With PBE0-D3(BJ)//ωB97X-D3(BJ), we obtain for dissociative ionization of gaseous RuI by electron impact to give Ru + I⁺ + 2 e⁻ (remark: not checked against measurements; includes a large, rough spin-orbit shift; an atom's spin-orbit lowering may be too small) a thermochemical threshold energy at 0 K of 12.94 eV. With ωB97M-V//r²SCAN+rVV10, we obtain for the reaction H(g) + CH3* → CH4(g) (abstraction by a radical) at a surface Si atom on otherwise hydrogen-covered 4H-SiC(11-20) (a neighbouring C bears H, 1.07 nm² cell) (remark: not checked against measurements) a reaction energy (from the separated reactants to the separated products) of -0.82 eV. Calculations on a shorted capacitor of wurtzite Al0.67Sc0.33N (0001) on Pt(111) and under Al(111) (8 cation planes thick, ordered alloy with zigzag chains of the rarer cation, fcc Pt and fcc Al strained to fit the film, abrupt single-domain model, polarized toward the top interface) with spin-polarized r²SCAN+rVV10 on geometries relaxed without spin (remark: the same calculation in HSE06 missed its lab check) yield an electron barrier (interface that the polarization points away from) of 1.73 eV, an electron barrier (interface that the polarization points toward) of 1.02 eV, a hole barrier (interface that the polarization points away from) of 1.38 eV and a hole barrier (interface that the polarization points toward) of 2.08 eV. With B2GP-PLYP-D3(BJ)//ωB97X-D3(BJ), we obtain for dissociative electron capture by gaseous AlCl(OSiH3) to give Al(OSiH3) + Cl⁻ (remark: not checked against measurements) a thermochemical threshold energy at 0 K of -0.55 eV. With r²SCAN with spin–orbit coupling, we obtain for Rh2Ge (Pnma, #62) (r2SCAN structure, axes b < a < c) a ballistic conductance per area (across the (111) plane) of 0.485 ×10¹⁵ S/m². Calculations on tellurium-doped tetragonal-phase Hf0.5Zr0.5O2 (P42/nmc), doping level 6.25% of cation sites (stress-free, one quasi-random Hf15Zr15Te2O64 cell) with r²SCAN+rVV10 yield an effective coordination number of Te of 4.5, a mean bond length of Te of 2.065 Å, an effective coordination number of Hf of 6.5, a mean bond length of Hf of 2.132 Å, an effective coordination number of Zr of 6.5 and a mean bond length of Zr of 2.145 Å. With TASK on r²SCAN geometries, we obtain for C2/m β-Ga2O3 with 8.33% W-for-Ga substitution (3.2×10²¹ dopants per cm³) (periodic array of neutral dopants, site beside 6 O, at the undoped r2SCAN lattice, site symmetry m, no spin-orbit coupling) (remark: not checked against measurements) a calculated mean energy of the lowest majority-spin impurity band in the gap (above the valence band edge) of 3.34 eV, a calculated bottom of the lowest majority-spin impurity band in the gap (above the valence band edge) of 3.18 eV, a calculated top of the lowest majority-spin impurity band in the gap (above the valence band edge) of 3.45 eV, a filling of the lowest majority-spin impurity band in the gap of 100 %, a share on W of the lowest majority-spin impurity band in the gap of 81 % and a share on W's neighbors of the lowest majority-spin impurity band in the gap of 10 %. With ωB97M-V/C-PCM//B3LYP-D4, we obtain for the aqueous reaction Si(NHSiH3)2(OH)-OSiH3 + H3O⁺ (acid hydrolysis of the Si-O bond, silicon oxynitride cluster model) (3 further explicit waters, etchant at 1 mol/L, associative path) (remark: this method missed its lab check) a Gibbs energy of the reactant complex relative to the separated reactants (25 °C) of 17.1 kJ/mol, a Gibbs energy of the first transition state relative to the separated reactants (Si-O forms, 25 °C) of 49.5 kJ/mol, a Gibbs energy of the first intermediate relative to the separated reactants (adduct, 25 °C) of 25.5 kJ/mol, a Gibbs energy of the second transition state relative to the separated reactants (3 H transfers, 25 °C) of 64.9 kJ/mol, a Gibbs energy of the second intermediate relative to the separated reactants (adduct, 25 °C) of -0.8 kJ/mol and a Gibbs energy of the third transition state relative to the separated reactants (Si-O forms, 25 °C) of 36.8 kJ/mol. With r2SCAN, we obtain for an O atom (bonded to 3 In and 1 Zn; 3.30 Å from the defect) at an O vacancy holding one H (charge +1; as H on metal; the missing O was bonded to 2 In and 2 Ga; nearest metals Ga at 1.8 Å, Ga at 2.0 Å, In at 2.3 Å, In at 2.4 Å and Ga at 3.4 Å) in amorphous In-Ga-Zn oxide (In:Ga:Zn = 4:1:1) (remark: such values missed their lab check; a learned potential made the glass) a quadrupole coupling C_Q of ¹⁷O of -2.21 MHz and a field-gradient asymmetry η of 0.88. Calculations on the vapor-phase conversion of RhCl(CO)2 and Zn(C2H5)2 into Rh(C2H5)(CO)2 and Zn(C2H5)Cl by exchange of ligands with PBE0-D3(BJ)//ωB97X-D3(BJ) (remark: not checked against measurements) yield a reaction enthalpy at 298 K of -90.2 kJ/mol. Calculations on an ordered monolayer of the thiol C8H18S (R-SH → RS* + H*, R = octyl, H* on a surface anion) on bare rutile SnO2(110) (4.66 molecules per nm², 2 per cell) with rev-vdW-DF2 (remark: sensitive to the slab's thickness; the slab's gap closes, so charge may pass between its sides) yield a number of gauche bonds in the tails of 0 per cell, a mean number of bonds to the surface of 1 per molecule and a mean bond length from the molecule's S to the surface's Sn of 2.56 Å. Calculations on an aluminum dopant on a silicon site in α-silicon nitride (P31c, #159) (on the 6c site with 4 N neighbours at a mean 1.73 Å) with DD-RSH-CAM (remark: a lower state may be missing; a further charge may be stable; this method missed its lab check) yield a lowest stable charge of -1 e.